a Si dangling bond (backed by three C) with P in place of the Si near the interface of SiO2 on the polar faces of 4H-SiC, 0.8 Å into the 4H-SiC from interface 1, the Si face, (0001), of 4H-SiC against SiO2 by HSE06 hybrid DFT (remark: one site in one model) -> net spin moment of the cell at charge 0 0.00 μB, d(P–C), shortest bond of the P atom, q = 0 1.886 Å, IAO charge of the P atom, charge state 0 0.55 e
V_O + H near the interface of a-SiO2 on a-InGaZnO4, 6.4 Å into the amorphous InGaZnO4 from interface 1 by HSE06 hybrid DFT (remark: one site in one model) -> net spin moment of the cell at charge +1 0.00 μB, d(H–Ga), shortest bond of the H atom, q = +1 1.663 Å, IAO charge of the H atom, charge state +1 -0.21 e
V_Se+V_Se pair on adjacent sites of one surface sublayer in unsupported monolayer 1T-HfSe2 by HSE06 hybrid DFT (remark: the spin is unsure; a carrier spreads over the cell; such sites, shapes and spins missed their lab check) -> μ_spin, net, at charge +2 2 μB, μ_spin, net, at charge +1 3 μB, μ_spin, net, at charge 0 2 μB
substitutional P on the Te site in freestanding GaTe monolayer by HSE06 hybrid DFT (remark: such sites, shapes and spins missed their lab check) -> μ_spin, net, at charge +1 0.0 μB, d_min(P–Ga) in charge state +1 2.34 Å, Bader charge of the P atom in charge state +1 -0.74 e, μ_spin, net, at charge 0 1 μB, d_min(P–Ga) in charge state 0 2.36 Å, Bader charge of the P atom in charge state 0 -0.76 e
C on S's site in free-standing monolayer 2H-MoS2 by HSE06 hybrid DFT (remark: such sites, shapes and spins missed their lab check) -> μ_spin, net, at charge -1 1 μB, d_min(C–Mo) in charge state -1 2.03 Å, Bader charge of the C atom in charge state -1 -0.92 e
interstitial O near the interface of amorphous Al2O3 on amorphous InGaZnO4, 0.8 Å into the amorphous InGaZnO4 from interface 1, bonded to 1 O at charge +2, bonded to 1 Al + 1 Ga + 1 Zn at charge -2 by HSE06 hybrid DFT (remark: one site in one model) -> net spin moment of the cell at charge +1 1 μB, distance from the O atom to its nearest bonded neighbour, O, charge state +1 1.294 Å, IAO charge of the O atom, charge state +1 -0.25 e, largest Hirshfeld-projected spin on any one atom, an O atom, charge state +1 0.56 μB
W on In's site with added H near the interface of amorphous Al2O3 on bixbyite In2O3(001), 3.7 Å into the bixbyite In2O3 from interface 1 by HSE06 hybrid DFT (remark: one site in one model; the passivant doesn't stay bonded at the defect) -> net spin moment of the cell at charge +3 1 μB, largest Hirshfeld-projected spin on any one atom, an W atom, charge state +3 0.77 μB
Pb on In's site in free-standing monolayer InSe by HSE06 hybrid DFT (remark: such sites, shapes and spins missed their lab check) -> μ_spin, net, at charge -1 0.0 μB, d_min(Pb–Se) in charge state -1 2.91 Å, Bader charge of the Pb atom in charge state -1 0.74 e
N vacancy near the Si3N4/GaN interface, polar faces of GaN, 6.0 Å into the GaN from interface 2, the N face, (000-1), of GaN against Si3N4, at a site bonded to 4 Ga by HSE06 hybrid DFT (remark: one site in one model) -> net spin moment of the cell at charge 0 1 μB, shortest Ga···Ga separation across the vacancy, charge state 0 2.90 Å, largest Hirshfeld-projected spin on any one atom, an Ga atom, charge state 0 0.15 μB
a Si vacancy near the interface of Si4O5N2 on Si(001), 3.3 Å into the Si from interface 2, at a site bonded to 4 Si by HSE06 hybrid DFT (remark: one site in one model) -> net spin moment of the cell at charge +2 0.00 μB, shortest Si···Si separation across the vacancy, charge state +2 2.50 Å
Cl on S's site in free-standing monolayer 1T-HfS2 by HSE06 hybrid DFT (remark: a carrier spreads over the cell; such sites, shapes and spins missed their lab check) -> μ_spin, net, at charge 0 1 μB, d_min(Cl–Hf) in charge state 0 2.71 Å, Bader charge of the Cl atom in charge state 0 -0.73 e
interstitial C inside the layer in free-standing monolayer 2H-MoTe2 by HSE06 hybrid DFT (remark: may be a broken-symmetry spin state; such sites, shapes and spins missed their lab check) -> μ_spin, net, at charge -1 1 μB, μ_spin, net, at charge -2 0.0 μB
S on Se's site in free-standing monolayer GaSe by HSE06 hybrid DFT (remark: such sites, shapes and spins missed their lab check) -> μ_spin, net, at charge -2 0.0 μB, d_min(S–Ga) in charge state -2 2.33 Å, Bader charge of the S atom in charge state -2 -0.94 e
a Ga dangling bond (backed by three As) with added Cl near the interface of Al2O3 on In0.5Ga0.5As(110), 0.8 Å into the In0.5Ga0.5As from interface 2, the lower (110) face of In0.5Ga0.5As against Al2O3 by HSE06 hybrid DFT (remark: one site in one model; the passivant also bonds to other atoms) -> net spin moment of the cell at charge 0 0.00 μB, d(Cl–Ga), shortest bond of the Cl atom, q = 0 2.455 Å, IAO charge of the Cl atom, charge state 0 -0.27 e
Cr substitutional at the Se site of freestanding single-layer 2H-MoSe2 by HSE06 hybrid DFT (remark: may be a broken-symmetry spin state; such sites, shapes and spins missed their lab check) -> μ_spin, net, at charge 0 4 μB, μ_spin, net, at charge -1 3 μB
Li_ad on free-standing ML 2H-WS2 by HSE06 hybrid DFT (remark: such sites, shapes and spins missed their lab check) -> μ_spin, net, at charge +1 0.0 μB, d_min(Li–S) in charge state +1 2.41 Å, Δz of Li above the outermost atomic plane (q = +1) 1.54 Å, Bader charge of the Li atom in charge state +1 0.91 e